Computed values

Compound  Symmetry  Case  Theory  Remark  Result
Hf2RuSi2  C2/m  (010) surface, 6.0 Å film  HSE06  -  theoretical energy band gap 0.00 eV
monoclinic SnI2O6F2  P21  2D sheet, 2 layers  optB88-vdW  doubtful  ionization potential 7.80 eV
(001) orthorhombic CsHg2GaSe4 surface  I222  13.7 Å film  r2SCAN  -  E_surf 0.14 J/m²
MgYAl4  -  (100) film, about 9 Å thick ({11-20} on the underlying hexagonal axes), with Cd for the outermost Mg  HSEsol  -  density of states N(E) averaged over approximately E_F ± 0.2 eV 0.367 states/eV per atom